compound & space group & system & functional & remark & result \\
\hline
In-Ga-Zn oxide (amorphous, 3:1:2 metal atomic ratio) & - & O atom (of a hydroxyl; neighbours In at 2.17 Å (which has 6 O), In at 2.27 Å (5 O); H at 0.966 Å; 0.97 Å from the defect) at an O vacancy holding two H (charge +2; as one H on metal and a hydroxyl; the missing O was bonded to 2 In and 1 Ga; nearest metals Ga at 1.8 Å, In at 2.2 Å, In at 2.4 Å, Ga at 3.4 Å and Zn at 3.5 Å) & HSE06 ΔSCF on r2SCAN geometries & a learned potential made the glass; without the cell's charged background, about 0.2 eV higher per unit of positive charge & O 1s core-level shift (CLS) from the mean O binding energy in the pristine film 1.27 eV \\
gaseous WMe & - & name: methyltungsten & B2GP-PLYP-D3(BJ)//ωB97X-D3(BJ) & - & change in electronic energy from sextet to quartet 0.50 eV \\
AlH(iPr-amd) adsorbed on Co(0001) & - & iPr-amd: N,N'-diisopropylacetamidinate & rev-vdW-DF2 & some starts fell apart, so it may be short-lived & d$_{min}$(Al–Co), adsorbate Al to surface Co 2.35 Å; d$_{min}$(C–Co), adsorbate C to surface Co 2.00 Å; d$_{min}$(N–Co), adsorbate N to surface Co 2.02 Å; longest C–C bond in the adsorbed species 1.54 Å; maximum C–N bond distance in the adsorbate 1.52 Å; r(Al–N) within the adsorbate 1.93 Å \\
clean wurtzite ZnO(10$\bar{1}$0) surface & - & reaction Zn(tfac)2* + 2 H* (on O) → Zn vacancy holding 2 H + Zn(tfac)2(g) (tfac = trifluoroacetylacetonate) at a top Zn atom (originally bonded to 3 O), 1.34 nm^2 surface supercell & RPBE//r2SCAN+rVV10 & not checked against measurements; a state may be metastable; crowded by its periodic images & energy cost of releasing the etch product from the surface into the gas phase 0.22 eV \\
dried non-crystalline SiO$_{2}$ with strained, surface-exposed Si and free OH at an areal density of 1.4 nm⁻² & - & intact adsorbed HfCp(NMe2)3, adsorbed at an areal density of 0.69/nm² & r2SCAN on r2SCAN+rVV10 geometries & one small patch, and a learned potential made the glass; the surface is metastable, as it has a lower form; partly dissociated, with a bond stretched by over 18% & vacuum level (VL) shift due to the adsorbate, referenced to the adsorbate-free surface -1.44 eV \\
5-atom Cu cluster on bare hexagonal La2O3(0001) & - & energetically preferred 3D or upright adsorption geometry & r2SCAN+rVV10 & - & minimum Cu–Cu distance within the cluster 2.28 Å; d$_{min}$ to surface O 1.92 Å; net Bader charge of the cluster -0.03 e; μ$_{spin}$(cluster), Hirshfeld 0.7 μB; E$_{adh}$, frozen free-cluster reference (positive = bound) 4.24 eV \\
pristine Mo(110) & - & bis(ethylcyclopentadienyl)ruthenium adsorbed, 1.12 nm² periodic slab, gas held at 10 Pa & transition-state theory on r2SCAN+rVV10 & the adsorbed molecule has a nearly broken bond & log10 of the equilibrium fractional coverage of the molecular (non-dissociated) precursor state at 250 °C, ignoring its reactions 0.0 \\
bare RuAl(110) & - & surface Al atom (bonded to 6 Ru and 4 Al, and to Cl of the adsorbate; level with the adsorbate-free surface's top heavy atom) beside reacted SiH3Cl (split into SiH (on Ru), 2 × H (on Ru) and Cl (on Al and Ru)), coverage 1.00 per nm² & r2SCAN ΔSCF on r2SCAN+rVV10 geometries & its lab check passed, but had no case like this; its calibration, in a metal, may not carry over; other products may be lower & aluminum 2p3/2 electron binding energy below the Fermi level after calibration against a single experimental peak 72.63 eV \\
reaction CuO(dmap)* → Cu(dmap)* + O* on Cu(111) & - & dmap: 1-dimethylamino-2-propoxide & rev-vdW-DF2 & this method puts whole depositions too far uphill & ΔE$_{rxn}$ (species adsorbed separately) 0.20 eV \\
monoclinic ZrO2 & P21/c & C on O's site next to interstitial H, charge +1, at a 3-fold site of O, C1 symmetry, local vibrational mode: the highest of 3, mainly a stretch of C-H & RPBE at r2SCAN's lattice & - & harmonic wavenumber 3059 cm^-1 \\
GaF$_{3}$(01$\bar{1}$2) with one added GaF$_{3}$ unit & - & reaction Ga* + 3 F* + 2 CH4(g) → GaF(CH3)2(g) + 2 HF(g) at the added Ga atom (originally bonded to 6 F), 2.01 nm^2 surface supercell & RPBE//r2SCAN+rVV10 & r2SCAN+rVV10 missed its lab check on which materials etch & net reaction energy per atom removed 2.46 eV \\
gas-phase ion-pair formation e⁻ + SiF(NMe2)3 → SiF(NMe2)2⁺ + NMe2⁻ + e⁻ & - & - & ωB97M-V//ωB97X-D3(BJ) & not checked against measurements & thermodynamic threshold energy at 0 K 9.70 eV \\
the reaction cyclo[C(CH2CH3)CH2CH2CH2CH2]* → cyclo[C(CH2CH3)CH2CH2CH2CH]* + H* on Ru(10-11) & - & - & rev-vdW-DF2 & - & breaking C-H bond distance at the TS 1.44 Å; magnitude of the TS imaginary frequency with the slab atoms held fixed 448 cm^-1; q$_{Bader}$(ads) at the TS -0.13 e; ZPVE correction to the forward barrier height -0.08 eV \\
bare Ir(111) surface & - & C atom (in C2H5; bonded to 2 H and C, and to Ir of the surface; one of 2 alike) of the adsorbed product of the step ZnEt* → Zn* + Et* (earlier: ZnEt2 dissociates at its bond to Et), adsorbed at an areal density of 0.98/nm² & PBEsol ΔSCF on r2SCAN+rVV10 geometries & its lab check passed, but had no case like this; the product may have lower forms & carbon 1s electron binding energy below the Fermi level after calibration against a single experimental peak 283.09 eV \\
HfO2 & Pca21 & interstitial N, in the lowest form on its migration path & HSE06 & depends on the cell's size; a rival form or path lies close; not checked against measurements & minimum eigenvalue of the elastic dipole tensor P(q = -3), electron chemical potential at the VBM (positive for a defect that expands the host) 4.9 eV; P$_{2}$ (principal elastic dipole components ordered P$_{1}$ ≤ P$_{2}$ ≤ P$_{3}$, positive = expansive), q = -3, E$_{F}$ = E$_{VBM}$ 15.9 eV; largest eigenvalue of the defect force-dipole tensor at charge -3, with the Fermi level at the valence band edge (positive when the defect expands the lattice) 26.5 eV \\
amorphous phase of Al$_{2}$O$_{3}$ & - & reaction Al-O + HF → Al-F + H-O of one molecule with one Al-O bond, a single typical 1.79 Å bond between the attacked Al (bound to 4 O) and the leaving O (bound to 3 Al, angles to the bond 125° and 134°) & r2SCAN+rVV10 & this method missed its lab check on reaction energies; a learned potential made the glass; other bonds change too; the search is unsure in glasses with a metal; the molecule falls apart with no barrier; the attacked bond doesn't fully break & energy of the product minus that of the free molecule plus the empty glass -1.03 eV \\